(0001) face of hexagonal-phase La2O3 after hydroxylation, with OH at an areal density of 10.0 nm⁻², Ti atom (in C6H18N3Ti; bonded to 3 N, and to 2 O of the surface) of the adsorbed product of the step O-H* + Ti(NMe2)4 → O-Ti(NMe2)3* + HNMe2, θ = 0.83 nm⁻² / HSE06 ΔSCF on r²SCAN+rVV10 geometries (remark: not checked against measurements; one of several forms of this termination; the surface is metastable, as it has a lower form; the product may have lower forms; a little less sure, as it converged slowly; less sure for a transition metal in a compound) / core-level Ti 2p3/2 binding-energy shift (relative to Ti bonded to 4 N in gaseous Ti(NMe2)4) -0.82 eV
pristine wurtzite ZnO(10-10), C atom (in C4H12NSi; bonded to 2 H, N and C; one of 2 alike) of the adsorbed product of the step SiH2(NEt2)2 → SiH2(NEt2)* + NEt2*, θ = 0.75 nm⁻² / PBEsol ΔSCF on r²SCAN+rVV10 geometries (remark: its lab check passed, but had no case like this; the product may have lower forms) / C 1s binding energy (referenced to the vacuum level of the adsorbate-free surface, calibrated to one measured line) 291.30 eV
OH-covered SiO2 (101) surface (α-cristobalite model) with 4.9 (Si-O)3Si-OH groups per nm², etch step (*O)3Si(OH) + HF(g) + H2O(g) → (*O)3SiF + H2O(g) + H2O(g) (HF replacing OH, with H2O as the proton's relay), 1.63 nm² supercell / r²SCAN+rVV10 (remark: not checked against measurements) / coadsorption energy of the two molecules before reaction (negative = bound) -1.48 eV / E_rxn, isolated reactants to isolated products -0.24 eV / best-site net reaction energy including product desorption, relative to the separated reactants -0.34 eV / reaction energy to the adsorbed products, referenced to the separated reactants, excluding desorption -1.50 eV / E_des of both gaseous products 1.26 eV
gallium zinc oxide (amorphous, 2 Ga per 1 Zn), O atom (bonded to 2 Ga and 1 Zn at 1.83 to 2.02 Å), quenched sample no. 4, free of defects / HSE06 on r²SCAN geometries (remark: such values missed their lab check; a learned potential made the glass) / oxygen-17 quadrupolar coupling C_Q 5.45 MHz